Simulation summary

[r2SCAN+rVV10//rev-vdW-DF2] IrO(chd) adsorbed on Ir(111), chd: 1,3-cyclohexadiene (remark: the same calculation in rev-vdW-DF2 missed its lab check): formation energy taking Ir(s), CH4(g), H2O(g) and H2(g) as the reference states = 6.37 eV
[RPBE] Mo self-adatom on the (111) face of BCC Mo, in a larger cell of 135 sites, ideal cut (remark: not checked against measurements; this ideal face wouldn't be stable in equilibrium): formation energy referenced to the bulk = 0.18 eV
[RPBE//rev-vdW-DF2] SiHN(CH3)2 on Ni-terminated delta-Ni2Si(100) (axes b < a < c) (remark: the same calculation in rev-vdW-DF2 missed its lab check): formation energy (gas-phase reference states: CH4, NH3, SiH4, H2) = 1.04 eV
[rev-vdW-DF2] Rh(CH2CHCH2)(CH2CHCH) adsorbed on Si-terminated MnP-type RhSi(011) (axes b < a < c) (remark: this method missed its lab check; some starts fell apart, so it may be short-lived): ΔEf (vs. Rh(s), CH4(g), H2(g)) = 4.91 eV
[RPBE//rev-vdW-DF2] carbon adatom on the (0001) surface of ruthenium (remark: the same calculation in rev-vdW-DF2 missed its lab check): E_f (vs. CH4(g), H2(g)) = 1.46 eV
[r²SCAN] tetragonal dititanium nitride in P42/mnm, neutral Va_Ti center, rich limits set by the pure elements or spontaneous vacancies, ignoring other compounds (remark: not checked against measurements): Ti-rich formation energy = 3.86 eV, N-rich formation energy = 1.66 eV
[r²SCAN] interstitial O in amorphous In-Ga-Zn oxide (In:Ga:Zn = 10:1:1), at a site where it rests at charge 0 as a peroxide ion, with O bonded to In at 2.18 Å, In at 2.26 Å, and O bonded to In at 2.16 Å, In at 2.22 Å, Fermi level at the conduction band minimum, against ½O2 (remark: a learned potential made the glass; not checked against measurements, and a related check on crystals missed; a single hole may be bound too weakly; one site in one model): defect formation energy, q = -1 = 0.59 eV
[rev-vdW-DF2] ring-C6 adsorbed on Al-terminated Al3Ta(110), ring-C6: a ring of bare carbon atoms (remark: this method missed its lab check): E_f (vs. CH4(g), H2(g)) = 11.85 eV